Crystal	Symmetry	Theory	Result
Sr2Zn4Ga	P21/m, No. 11	r2SCAN meta-GGA	interband ε2 (3 eV) 11; interband ε2 (5 eV) 3.8
Ti4Nb4Mo3	C2/m	r2SCAN meta-GGA	states at the Fermi level 1.16 per eV per atom
MgTaSn	P4/nmm, No. 129	r2SCAN meta-GGA	bulk modulus 92 GPa
Na2FeGeF6	P1, No. 1	r2SCAN+U	theoretical least direct gap 3.30 eV